PBE+D3(BJ) predicts that Bi2Te [P4/nmm] (on the lattice of Sb2Te) has a calculated band-gap energy of 0.00 eV.